Within transition-state theory on HSE06-D3(BJ)//r2SCAN+rVV10, the etch step (*Si)GeCl3 + HF(g) → *SiH + GeCl3F(g) (HF breaking the last Ge-Si back bond) on (111) surface of silicon with one H atop every top-layer Si atom (cell area 1.15 nm²) (remark: r2SCAN+rVV10 missed its lab check on barriers) is found to have a log10 of the rate of crossing the barrier in s⁻¹ (from the gas at 1 Torr, per free site, 25 °C) of -34.4, a log10 of the rate of crossing the barrier in s⁻¹ (from the gas at 1 Torr, per free site, 250 °C) of -18.5, a log10 of the rate of crossing the barrier in s⁻¹ (from the gas at 1 Torr, per free site, 600 °C) of -9.8, a log10 of the rate constant of crossing the barrier in s⁻¹ (from the adsorbed state, 25 °C) of -28.7 and a log10 of the rate constant of crossing the barrier in s⁻¹ (from the adsorbed state, 250 °C) of -11.4.
The reaction PH3(g) → PH2* + H* (dissociative adsorption) at two bonded surface atoms (bare Ge and bare Ge) on otherwise H-terminated Si(110) (surface supercell of 1.25 nm²) was studied in transition-state theory on HSE06-D3(BJ)//r2SCAN+rVV10 with a ωB97M-V cluster correction (remark: r2SCAN+rVV10 missed its lab check on barriers), where its log10 of the rate of crossing the barrier in s⁻¹ (from the gas at 1 Torr, per free site, 400 °C) equals 0.4, its log10 of the rate of crossing the barrier in s⁻¹ (from the gas at 1 Torr, per free site, 600 °C) equals 0.9, its log10 of the rate of crossing the barrier in s⁻¹ (from the gas at 1 Torr, per free site, 800 °C) equals 1.2, its log10 of the rate of crossing the barrier in s⁻¹ (from the gas at 1 Torr, per free site, 1000 °C) equals 1.4, its log10 of the rate constant of crossing the barrier in s⁻¹ (from the adsorbed state, 400 °C) equals 4.7 and its log10 of the rate constant of crossing the barrier in s⁻¹ (from the adsorbed state, 600 °C) equals 6.4.
Within transition-state theory on r2SCAN+rVV10, the etch step (*N)2(*NH)Si(OH) + HF(g) → (*N)(*NH)SiF(OH) + *NH (HF breaking the Si-N back bond (to *N), with a neighbouring group of the surface as the proton's relay) on β-Si3N4(0001) with 6.0 × 10¹⁴ OH/cm² and 6.0 × 10¹⁴ NH/cm² (in-plane cell area of 1.50 nm²) (remark: this method missed its lab check on barriers; the surface is metastable, as it has a lower form) is found to have a log10 of the rate of crossing the barrier in s⁻¹ (from the gas at 1 Torr, per free site, 25 °C) of -12.3, a log10 of the rate of crossing the barrier in s⁻¹ (from the gas at 1 Torr, per free site, 250 °C) of -6.0, a log10 of the rate of crossing the barrier in s⁻¹ (from the gas at 1 Torr, per free site, 600 °C) of -2.6, a log10 of the rate constant of crossing the barrier in s⁻¹ (from the adsorbed state, 25 °C) of -11.6, a log10 of the rate constant of crossing the barrier in s⁻¹ (from the adsorbed state, 250 °C) of -1.3 and a log10 of the rate constant of crossing the barrier in s⁻¹ (from the adsorbed state, 600 °C) of 4.2.
The reaction SiH4(g) + Cl* → H* + SiH3Cl(g) (exchange with a surface group; the two bonds swap partners) at a surface Ge atom on Cl-covered Ge(111) (1.25 nm² cell) was studied in transition-state theory on HSE06-D3(BJ)//r2SCAN+rVV10 (remark: not checked against measurements), where its log10 of the rate of crossing the barrier in s⁻¹ (from the gas at 1 Torr, per free site, 300 °C) equals -11.4, its log10 of the rate of crossing the barrier in s⁻¹ (from the gas at 1 Torr, per free site, 400 °C) equals -9.3, its log10 of the rate of crossing the barrier in s⁻¹ (from the gas at 1 Torr, per free site, 500 °C) equals -7.7 and its log10 of the rate constant of crossing the barrier in s⁻¹ (from the adsorbed state, 300 °C) equals -4.5.
Within transition-state theory on HSE06-D3(BJ)//r2SCAN+rVV10, the etch step (*O)SiF3 + CF2(g) → SiF3-CF2-*O (CF2 inserting into the Si-O back bond; once the site has reacted with 2 HF) on amorphous SiO2 surface with 4.1 OH nm⁻² (four-coordinate silicon site, initial bond distances 1.56, 1.57 and 1.57 Å to fluorine and 1.60 Å to oxygen, 1.45 nm² cell) (remark: r2SCAN+rVV10 missed its lab check on barriers; one patch of a glass that a learned potential made; one site of one small amorphous model; the surface is metastable, as it has a lower form) is found to have a log10 of the rate of crossing the barrier in s⁻¹ (from the gas at 1 Torr, per free site, 25 °C) of -5.7, a log10 of the rate of crossing the barrier in s⁻¹ (from the gas at 1 Torr, per free site, 250 °C) of -3.0, a log10 of the rate of crossing the barrier in s⁻¹ (from the gas at 1 Torr, per free site, 600 °C) of -1.4, a log10 of the rate constant of crossing the barrier in s⁻¹ (from the adsorbed state, 25 °C) of -1.0, a log10 of the rate constant of crossing the barrier in s⁻¹ (from the adsorbed state, 250 °C) of 4.0 and a log10 of the rate constant of crossing the barrier in s⁻¹ (from the adsorbed state, 600 °C) of 6.6.
The reaction Si2H6(g) → Si2H5* + H* (dissociative adsorption) at the two atoms of one dimer (bare Si and bare Si) on adsorbate-free Si(001)-2×1 with one Sn atom on the nearest crystallographically similar top site not bonded to the site (surface supercell of 2.36 nm²) was studied in transition-state theory on rev-vdW-DF2//r2SCAN+rVV10 (remark: r2SCAN+rVV10 missed its lab check on barriers), where its log10 of the rate of crossing the barrier in s⁻¹ (from the gas at 1 Torr, per free site, 400 °C) equals 3.0, its log10 of the rate of crossing the barrier in s⁻¹ (from the gas at 1 Torr, per free site, 600 °C) equals 2.6, its log10 of the rate of crossing the barrier in s⁻¹ (from the gas at 1 Torr, per free site, 800 °C) equals 2.4, its log10 of the rate of crossing the barrier in s⁻¹ (from the gas at 1 Torr, per free site, 1000 °C) equals 2.3, its log10 of the rate constant of crossing the barrier in s⁻¹ (from the adsorbed state, 400 °C) equals 9.5 and its log10 of the rate constant of crossing the barrier in s⁻¹ (from the adsorbed state, 600 °C) equals 9.9.
Within transition-state theory on ωB97M-V//r2SCAN+rVV10, the reaction SiH3(g) + H* → SiH4(g) (abstraction by a radical) at a surface C atom at a step's edge on H-covered 4H-SiC(0001) with bilayer steps (2.62 nm² cell) (remark: r2SCAN+rVV10 missed its lab check on barriers; a barrierless path may exist) is found to have a log10 of the rate of crossing the barrier in s⁻¹ (from the gas at 1 Torr, per free site, 1100 °C) of 2.1, a log10 of the rate of crossing the barrier in s⁻¹ (from the gas at 1 Torr, per free site, 1350 °C) of 2.5 and a log10 of the rate of crossing the barrier in s⁻¹ (from the gas at 1 Torr, per free site, 1600 °C) of 2.8.